When a Sn-for-Ga substitution adjacent to a Li-for-Ga substitution (Sn_Ga–Li_Ga) in monoclinic Ga2O3 (charge 0, spin 1/2, on the Ga site with 6 O at a mean 2.00 Å and the Ga site with 6 O at a mean 2.00 Å, about C1 symmetry, nucleus: O with 2 Ga at 1.90 to 2.05 Å and 1 Li at 2.15 Å, with the most spin) is calculated with r2SCAN on HSE06 geometries (remark: in a test radical the isotropic part was over 25% off the all-electron value), the isotropic ¹⁷O hyperfine constant A_iso is -95.2 MHz and the A_dip(¹⁷O) (A∥ = A_iso + 2A_dip) is -118 MHz. We ran HSE06 hybrid DFT on a Mg-for-Al substitution adjacent to a Ga-for-Al substitution (Mg_Al–Ga_Al) in theta-Al2O3 (charge 0, spin 1/2, on the Al site with 4 O at a mean 1.77 Å and the Al site with 6 O at a mean 1.93 Å, about C1 symmetry, nucleus: O with 2 Al at 1.82 to 1.97 Å and 1 Mg at 2.13 Å, with the most spin) (remark: HSE06, which gave the structure, may spread the hole too far) and found that its isotropic ¹⁷O hyperfine constant A_iso is -49.8 MHz, its A_dip(¹⁷O) (A∥ = A_iso + 2A_dip) is -121 MHz, its ¹⁷O NQCC is -13.8 MHz, its EFG asymmetry parameter η is 0.31, its spin density integrated over the atom's Voronoi cell is 0.799 electrons and its spin-up minus spin-down s occupation in the atom's PAW sphere is 0.012 electrons.